The reaction N-H* + Ru(PhEt)(Et-chd) → N-Ru(Et-chd)(PhEt·H)* (Ru(PhEt)(Et-chd) = (1-ethyl-1,4-cyclohexadiene)(ethylbenzene)ruthenium) at a full inhibitor layer of acetylacetone (enol) (bound by Hacac + NH2* → C5H7O2* + NH3; 3.4 per nm²) on NH2/NH-terminated amorphous Si3N4 (4.3 NH2/nm², 4.3 NH/nm²) (10 Pa gas pressure, 1.16 nm² cell) was studied in transition-state theory on r²SCAN+rVV10 (remark: not checked against measurements; crowded by its periodic images; from a constrained structure, not a true saddle; its edge-sharing tetrahedra may be unusually reactive; one patch of a glass that a learned potential made; the final products' energy is unknown; the slab has a lower form; with estimated vibrations), where its base-10 logarithm of the per-site net rate in s⁻¹ at 150 °C, assuming no competing reactions equals -89.4, its base-10 logarithm of the per-site net rate in s⁻¹ at 250 °C, assuming no competing reactions equals -72.8 and its base-10 logarithm of the per-site net rate in s⁻¹ at 350 °C, assuming no competing reactions equals -61.5.
The reaction O-H* + Ru(chd)(CO)3 → O-Ru(CO)3(chd·H)* (Ru(chd)(CO)3 = tricarbonyl(1,3-cyclohexadiene)ruthenium) at a full inhibitor layer of bis(dimethylamino)dimethylsilane (bound by SiMe2(NMe2)2 + H* → SiC4H12N* + C2H7N; 0.7 per nm²) on methylated a-SiO2 representing SiOCH, with surface densities of 2.8 nm⁻² for Si-CH3 and 1.4 nm⁻² for OH (10 Pa gas pressure, 1.45 nm² cell) was studied in transition-state theory on ωB97M-V//r²SCAN+rVV10 (remark: not checked against measurements; from a constrained structure, not a true saddle; one patch of a glass that a learned potential made; the final products' energy is unknown; the slab may have a lower form; with estimated vibrations), where its base-10 logarithm of the per-site net rate in s⁻¹ at 150 °C, assuming no competing reactions equals -35.1, its base-10 logarithm of the per-site net rate in s⁻¹ at 250 °C, assuming no competing reactions equals -28.9 and its base-10 logarithm of the per-site net rate in s⁻¹ at 350 °C, assuming no competing reactions equals -24.6.
Within transition-state theory on r²SCAN+rVV10, the reaction O-H* + Hf(MeCp)2Me(OMe) → O-Hf(MeCp)2(OMe)* + CH4 (Hf(MeCp)2Me(OMe) = methoxo(methyl)bis(methylcyclopentadienyl)hafnium) at a full inhibitor layer of acetic acid (bound by AcOH + OH* → C2H3O2* + H2O; 6.7 per nm²), less one molecule per cell, on a-HfO2 slab with 6.7 surface OH per nm² (10 Pa gas pressure, 1.19 nm² cell) (remark: not checked against measurements; a lower path may exist; a spectator ligand has slipped on or left its metal; a surface atom is drawn up, over an unknown barrier; an unconfirmed saddle; one patch of a glass that a learned potential made; with estimated vibrations) is found to have a base-10 logarithm of the per-site net rate in s⁻¹ at 150 °C, assuming no competing reactions of -16.4, a base-10 logarithm of the per-site net rate in s⁻¹ at 250 °C, assuming no competing reactions of -14.2 and a base-10 logarithm of the per-site net rate in s⁻¹ at 350 °C, assuming no competing reactions of -12.7.
The reaction HfCp(NMe2)3 → C11H22HfN3* + H* (by C-H scission; HfCp(NMe2)3 = (cyclopentadienyl)tris(dimethylamido)hafnium) at a full inhibitor layer of isopropanol (bound by iPrOH → C3H7O* + ½ H2; 4.0 per nm²) on clean tungsten (110) surface (10 Pa gas pressure, 1.48 nm² cell) was studied in transition-state theory on r²SCAN+rVV10 (remark: not checked against measurements; assumes that the H is carried off; the top may be a constrained point on the way into the layer; with estimated vibrations), where its base-10 logarithm of the per-site net rate in s⁻¹ at 150 °C, assuming no competing reactions equals -17.4, its base-10 logarithm of the per-site net rate in s⁻¹ at 250 °C, assuming no competing reactions equals -15.4 and its base-10 logarithm of the per-site net rate in s⁻¹ at 350 °C, assuming no competing reactions equals -14.1.
Within transition-state theory on optB88-vdW//r²SCAN+rVV10, the reaction [C6H5N]H* + HfCl4 → [C6H5N]HfCl3* + HCl at a full inhibitor layer of aniline (bound by aniline + OH* → C6H6N* + H2O; 4.5 per nm²), less one molecule per cell, on a-Al2O3 slab with 7.2 surface OH per nm² (10 Pa gas pressure, 1.11 nm² cell) (remark: not checked against measurements; one patch of a glass that a learned potential made; the slab has a lower form; with estimated vibrations) is found to have a base-10 logarithm of the per-site net rate in s⁻¹ at 150 °C, assuming no competing reactions of -6.8, a base-10 logarithm of the per-site net rate in s⁻¹ at 250 °C, assuming no competing reactions of -3.7 and a base-10 logarithm of the per-site net rate in s⁻¹ at 350 °C, assuming no competing reactions of -3.0.
The reaction [C7H5O]* + Hf(NMe2)4 → NMe2* + [C7H5O]Hf(NMe2)3* (Hf(NMe2)4 = tetrakis(dimethylamido)hafnium) at a full inhibitor layer of benzaldehyde (bound by benzaldehyde → C7H5O* + ½ H2; 2.5 per nm²), less one molecule per cell, on clean ruthenium (0001) surface (10 Pa gas pressure, 1.57 nm² cell) was studied in transition-state theory on r²SCAN+rVV10 (remark: not checked against measurements; from a constrained structure, not a true saddle; the product can fall back, so it assumes a further step that takes 1 s; the true top may be higher; with estimated vibrations), where its base-10 logarithm of the per-site net rate in s⁻¹ at 150 °C, assuming no competing reactions equals 4.1, its base-10 logarithm of the per-site net rate in s⁻¹ at 250 °C, assuming no competing reactions equals 0.4 and its base-10 logarithm of the per-site net rate in s⁻¹ at 350 °C, assuming no competing reactions equals -2.9.